HSE06 gives K2La4Cu4S9 (C2/m) a computed band gap of 1.8 eV. r²SCAN predicts that LaPd3Zn2 (P6/mmm) has a number of electrons in occupied 3d states per Zn atom of 10 and an occupied Zn 3d band center relative to the Fermi level of -7.47 eV. r²SCAN gives CsCmO2 (P6_3/mmc) a cesium electric field gradient (Vzz) of -22.1 ×10²¹ V/m², a ηQ(Cs) of 0.00, a modulus of the cesium nuclear quadrupole coupling e²Qq/h of 1.83 MHz, a maximum cesium nuclear quadrupole resonance (NQR) frequency of 0.392 MHz, an oxygen electric field gradient (Vzz) of 0.033 ×10²¹ V/m² and a ηQ(O) of 0.40. r²SCAN predicts that CaLaPdSi3 (Fmmm) has a R(450 nm) of 44 %, a R(550 nm) of 48 %, a R(633 nm) of 45 % and a R(650 nm) of 45 %. r²SCAN+U+rVV10 predicts that Na2AgCrBr6 (R3) has a minimum Cr–Br interatomic distance of 2.54 angstrom, a minimum Ag–Br interatomic distance of 2.78 angstrom and a minimum Na–Br interatomic distance of 2.86 angstrom. r²SCAN gives ZrTaCu2Ge4 (P4mm) a R(450 nm) of 51 %, a R(550 nm) of 56 %, a R(633 nm) of 58 % and a R(650 nm) of 59 %. r²SCAN gives Ba2In2O5 (P4/mmm) a conduction-band density-of-states effective mass of 0.23 m0, a NC (300 K) of 2.7e+18 per cm³, an energy separation between the two lowest conduction bands of 2.44 eV, an effective mass of a hole (m*h) of 0.90 m0, a valence band DOS mass of 2.4 m0 and a NV (300 K) of 9.5e+19 per cm³. r²SCAN predicts that Ta2BSb (P6_3/mmc) has a ratio of absorption cross-section to particle volume for a small sphere suspended in water at wavelengths of 400 to 700 nm of 13 μm²/μm³ and a ratio of absorption cross-section to particle volume for a small sphere suspended in water at wavelengths of 700 to 1350 nm of 4.1 μm²/μm³. r²SCAN+U predicts that CoTiWO6 (P-31c) has a basal-plane hole effective mass of 2.0 m0 and a hole effective mass along the c axis of 18 m0. r²SCAN gives Rh5Zn2GaB2 (P4/mbm) a density of states at the Fermi level of 0.24 per eV per atom. r²SCAN gives ScMnP (Pnma) a total magnetic moment per atom of 1.0 μB per atom. r²SCAN predicts that YCoSiN (P4/nmm) has an yttrium electric field gradient (Vzz) of -7.89 ×10²¹ V/m², a ηQ(Y) of 0.00, a cobalt electric field gradient (Vzz) of 0.83 ×10²¹ V/m², a ηQ(Co) of 0.00, a modulus of the cobalt nuclear quadrupole coupling e²Qq/h of 8.41 MHz and a maximum cobalt nuclear quadrupole resonance (NQR) frequency of 1.80 MHz.